DFT results

With GGA-PBEsol, we obtain for Sn4GeTe5 (space group I4/mmm) a formation energy from the elements of -0.23 eV per atom. With HSE06, we obtain for HgSnSe (space group P3m1) (remark: doubtful: it includes the strain energy of another functional's geometry) a formation energy from the elements of -0.19 eV per atom. Calculations on KNa2Pb2Cl8 (space group P-1) with AM05 (remark: doubtful: it includes the strain energy of another functional's geometry) yield a formation energy from the elements of -1.42 eV per atom. With HSE06, we obtain for NaBa2O6At (space group Fm-3m) a formation energy from the elements of -1.75 eV per atom. Calculations on AlGaSnBi2 (space group P42/mmc) with r²SCAN-L (remark: doubtful: it includes the strain energy of another functional's geometry) yield a formation energy from the elements of 0.23 eV per atom. With GGA-PBEsol, we obtain for Hf2Ti2N (space group Cmmm) a formation energy from the elements of -0.79 eV per atom. With HSE06, we obtain for LiAuSe (space group Cmcm) a formation energy from the elements of -0.73 eV per atom. With rSCAN, we obtain for LaLiCdAs2 (space group P3m1) (remark: doubtful: it includes the strain energy of another functional's geometry) a formation energy from the elements of -1.08 eV per atom.